First-principles data

formula	symmetry	system	theory	remark	result
stannite-type CuZn2GaS4	-	temperature: 300, mass of: Ga, mass: 114.8	Boltzmann equation in the hybrid HSE06, with Ga's mass set to 114.8	-	average lattice thermal conductivity at 300 K from the Boltzmann transport equation (HSE06, mass of one element changed) 15.68 W/m·K; κL along the highest-κL direction with one element's mass modified (BTE, HSE06, 300 K) 16.07 W/m·K; lattice thermal conductivity along the least conductive direction at 300 K (BTE, HSE06, atomic mass of one element changed) 15.49 W/m·K; ratio of maximum to minimum directional lattice thermal conductivity at 300 K from the Boltzmann transport equation with HSE06 and a modified atomic mass for one element 1.04; average isotopically pure lattice thermal conductivity at 300 K (BTE, HSE06, atomic mass of one element changed) 15.92 W/m·K; average phonon linewidth-to-frequency ratio at 300 K from the HSE06 Boltzmann transport equation with the mass of one element altered 2.17 %
Cu2Mg(PO4)2	P1	temperature: 300, mass of: Mg, mass: 63.5	Boltzmann equation in the hybrid HSE06, with Mg's mass set to 63.5	without scattering by spins	average lattice thermal conductivity at 300 K from the Boltzmann transport equation (HSE06, mass of one element changed) 6.16 W/m·K; κL along the highest-κL direction with one element's mass modified (BTE, HSE06, 300 K) 7.74 W/m·K; lattice thermal conductivity along the least conductive direction at 300 K (BTE, HSE06, atomic mass of one element changed) 4.26 W/m·K; ratio of maximum to minimum directional lattice thermal conductivity at 300 K from the Boltzmann transport equation with HSE06 and a modified atomic mass for one element 1.82; average isotopically pure lattice thermal conductivity at 300 K (BTE, HSE06, atomic mass of one element changed) 6.22 W/m·K; κ_lat(300 K) along the a axis from the BTE with HSE06 force constants and mass substitution on one element 7.16 W/m·K
ZnHfN2	P3m1	temperature: 300, mass of: N, mass: 7.0	Boltzmann equation in the hybrid HSE06, with N's mass set to 7	-	average lattice thermal conductivity at 300 K from the Boltzmann transport equation (HSE06, mass of one element changed) 11.29 W/m·K; κL along the highest-κL direction with one element's mass modified (BTE, HSE06, 300 K) 11.85 W/m·K; lattice thermal conductivity along the least conductive direction at 300 K (BTE, HSE06, atomic mass of one element changed) 10.17 W/m·K; ratio of maximum to minimum directional lattice thermal conductivity at 300 K from the Boltzmann transport equation with HSE06 and a modified atomic mass for one element 1.16; average isotopically pure lattice thermal conductivity at 300 K (BTE, HSE06, atomic mass of one element changed) 11.49 W/m·K; average phonon linewidth-to-frequency ratio at 300 K from the HSE06 Boltzmann transport equation with the mass of one element altered 2.49 %
CaWO4 (calcium wolframate)	I41/a	temperature: 300, mass of: Ca, mass: 87.6	Boltzmann equation in the hybrid HSE06, with Ca's mass set to 87.6	-	average lattice thermal conductivity at 300 K from the Boltzmann transport equation (HSE06, mass of one element changed) 2.36 W/m·K; κL along the highest-κL direction with one element's mass modified (BTE, HSE06, 300 K) 2.37 W/m·K; lattice thermal conductivity along the least conductive direction at 300 K (BTE, HSE06, atomic mass of one element changed) 2.33 W/m·K; ratio of maximum to minimum directional lattice thermal conductivity at 300 K from the Boltzmann transport equation with HSE06 and a modified atomic mass for one element 1.02; average isotopically pure lattice thermal conductivity at 300 K (BTE, HSE06, atomic mass of one element changed) 2.37 W/m·K; average phonon linewidth-to-frequency ratio at 300 K from the HSE06 Boltzmann transport equation with the mass of one element altered 3.01 %
In2TiO5	Pnma	temperature: 300, mass of: Ti, mass: 178.5	Boltzmann equation in the hybrid HSE06, with Ti's mass set to 178.5	-	average lattice thermal conductivity at 300 K from the Boltzmann transport equation (HSE06, mass of one element changed) 4.44 W/m·K; κL along the highest-κL direction with one element's mass modified (BTE, HSE06, 300 K) 5.42 W/m·K; lattice thermal conductivity along the least conductive direction at 300 K (BTE, HSE06, atomic mass of one element changed) 3.73 W/m·K; ratio of maximum to minimum directional lattice thermal conductivity at 300 K from the Boltzmann transport equation with HSE06 and a modified atomic mass for one element 1.45; average isotopically pure lattice thermal conductivity at 300 K (BTE, HSE06, atomic mass of one element changed) 4.47 W/m·K; average phonon linewidth-to-frequency ratio at 300 K from the HSE06 Boltzmann transport equation with the mass of one element altered 3.63 %
Li2CdGeTe4	I-42m	temperature: 300, mass of: Li, mass: 108.0	Boltzmann equation in the hybrid HSE06, with Li's mass set to 108	-	average lattice thermal conductivity at 300 K from the Boltzmann transport equation (HSE06, mass of one element changed) 2.04 W/m·K; κL along the highest-κL direction with one element's mass modified (BTE, HSE06, 300 K) 2.37 W/m·K; lattice thermal conductivity along the least conductive direction at 300 K (BTE, HSE06, atomic mass of one element changed) 1.36 W/m·K; ratio of maximum to minimum directional lattice thermal conductivity at 300 K from the Boltzmann transport equation with HSE06 and a modified atomic mass for one element 1.74; average isotopically pure lattice thermal conductivity at 300 K (BTE, HSE06, atomic mass of one element changed) 2.08 W/m·K; average phonon linewidth-to-frequency ratio at 300 K from the HSE06 Boltzmann transport equation with the mass of one element altered 1.96 %
Sr2Ta2O7	Fd-3m	temperature: 300, mass of: Sr, mass: 40.1	Boltzmann equation in the hybrid HSE06, with Sr's mass set to 40.1	-	average lattice thermal conductivity at 300 K from the Boltzmann transport equation (HSE06, mass of one element changed) 4.64 W/m·K; κL along the highest-κL direction with one element's mass modified (BTE, HSE06, 300 K) 4.64 W/m·K; lattice thermal conductivity along the least conductive direction at 300 K (BTE, HSE06, atomic mass of one element changed) 4.64 W/m·K; ratio of maximum to minimum directional lattice thermal conductivity at 300 K from the Boltzmann transport equation with HSE06 and a modified atomic mass for one element 1.00; average isotopically pure lattice thermal conductivity at 300 K (BTE, HSE06, atomic mass of one element changed) 4.65 W/m·K; average phonon linewidth-to-frequency ratio at 300 K from the HSE06 Boltzmann transport equation with the mass of one element altered 2.70 %
Lu2S3	R-3c	temperature: 300, mass of: Lu, mass: 90.0	Boltzmann equation in the hybrid HSE06, with Lu's mass set to 90	-	average lattice thermal conductivity at 300 K from the Boltzmann transport equation (HSE06, mass of one element changed) 6.84 W/m·K; κL along the highest-κL direction with one element's mass modified (BTE, HSE06, 300 K) 7.85 W/m·K; lattice thermal conductivity along the least conductive direction at 300 K (BTE, HSE06, atomic mass of one element changed) 6.33 W/m·K; ratio of maximum to minimum directional lattice thermal conductivity at 300 K from the Boltzmann transport equation with HSE06 and a modified atomic mass for one element 1.24; average isotopically pure lattice thermal conductivity at 300 K (BTE, HSE06, atomic mass of one element changed) 6.85 W/m·K; average phonon linewidth-to-frequency ratio at 300 K from the HSE06 Boltzmann transport equation with the mass of one element altered 1.53 %
BaZr(BO3)2 (barium zirconium borate)	R-3c	temperature: 300, mass of: Zr, mass: 178.5	Boltzmann equation in the hybrid HSE06, with Zr's mass set to 178.5	-	average lattice thermal conductivity at 300 K from the Boltzmann transport equation (HSE06, mass of one element changed) 2.20 W/m·K; κL along the highest-κL direction with one element's mass modified (BTE, HSE06, 300 K) 2.37 W/m·K; lattice thermal conductivity along the least conductive direction at 300 K (BTE, HSE06, atomic mass of one element changed) 1.85 W/m·K; ratio of maximum to minimum directional lattice thermal conductivity at 300 K from the Boltzmann transport equation with HSE06 and a modified atomic mass for one element 1.28; average isotopically pure lattice thermal conductivity at 300 K (BTE, HSE06, atomic mass of one element changed) 2.23 W/m·K; average phonon linewidth-to-frequency ratio at 300 K from the HSE06 Boltzmann transport equation with the mass of one element altered 3.51 %
PtGeTe	P213	temperature: 300, mass of: Ge, mass: 118.7	Boltzmann equation in the hybrid HSE06, with Ge's mass set to 118.7	-	average lattice thermal conductivity at 300 K from the Boltzmann transport equation (HSE06, mass of one element changed) 15.53 W/m·K; κL along the highest-κL direction with one element's mass modified (BTE, HSE06, 300 K) 15.53 W/m·K; lattice thermal conductivity along the least conductive direction at 300 K (BTE, HSE06, atomic mass of one element changed) 15.53 W/m·K; ratio of maximum to minimum directional lattice thermal conductivity at 300 K from the Boltzmann transport equation with HSE06 and a modified atomic mass for one element 1.00; average isotopically pure lattice thermal conductivity at 300 K (BTE, HSE06, atomic mass of one element changed) 16.33 W/m·K; average phonon linewidth-to-frequency ratio at 300 K from the HSE06 Boltzmann transport equation with the mass of one element altered 0.24 %
Cu2ZnO4	I41/amd	temperature: 300, mass of: Zn, mass: 24.3	Boltzmann equation in the hybrid HSE06, with Zn's mass set to 24.3	-	average lattice thermal conductivity at 300 K from the Boltzmann transport equation (HSE06, mass of one element changed) 36.15 W/m·K; κL along the highest-κL direction with one element's mass modified (BTE, HSE06, 300 K) 49.85 W/m·K; lattice thermal conductivity along the least conductive direction at 300 K (BTE, HSE06, atomic mass of one element changed) 8.76 W/m·K; ratio of maximum to minimum directional lattice thermal conductivity at 300 K from the Boltzmann transport equation with HSE06 and a modified atomic mass for one element 5.69; average isotopically pure lattice thermal conductivity at 300 K (BTE, HSE06, atomic mass of one element changed) 37.52 W/m·K; average phonon linewidth-to-frequency ratio at 300 K from the HSE06 Boltzmann transport equation with the mass of one element altered 0.93 %
Al2WO6	P42/mnm	temperature: 300, grain: 20, mass of: Al, mass: 114.8	Boltzmann equation in the hybrid HSE06, with Al's mass set to 114.8	-	average lattice thermal conductivity at 300 K from the Boltzmann transport equation (HSE06, mass of one element changed) 12.64 W/m·K; κL along the highest-κL direction with one element's mass modified (BTE, HSE06, 300 K) 12.92 W/m·K; lattice thermal conductivity along the least conductive direction at 300 K (BTE, HSE06, atomic mass of one element changed) 12.10 W/m·K; ratio of maximum to minimum directional lattice thermal conductivity at 300 K from the Boltzmann transport equation with HSE06 and a modified atomic mass for one element 1.07; average isotopically pure lattice thermal conductivity at 300 K (BTE, HSE06, atomic mass of one element changed) 12.68 W/m·K; average phonon linewidth-to-frequency ratio at 300 K from the HSE06 Boltzmann transport equation with the mass of one element altered 1.98 %